monolayer NbOI₂ in the NbOI₂-type structure, at +2% strain along the halogen-bridged axis with the other axis held, uniform polarization reversal at fixed lattice, s is the path length over all atoms; r²SCAN+rVV10 (remark: not checked against measurements); metal polar displacement along the M–O chain axis at s = 0.04 Å on the switching path: 0.09 Å; metal polar displacement along the M–O chain axis at s = 0.08 Å on the switching path: 0.08 Å; metal polar displacement along the M–O chain axis at s = 0.12 Å on the switching path: 0.05 Å; metal polar displacement along the M–O chain axis at s = 0.16 Å on the switching path: 0.02 Å; metal polar displacement along the M–O chain axis at s = 0.21 Å on the switching path: 0.00 Å